1. clean Mo(110), reaction C2H3O* → CH3* + CO* at a full inhibitor layer of acetic acid (bound by AcOH → C2H3O* + O* + ½ H2; 3.9 per nm²), 1.54 nm² supercell: r2SCAN+rVV10 Bader charge of the reacting Mo atom at the transition state 0.72 e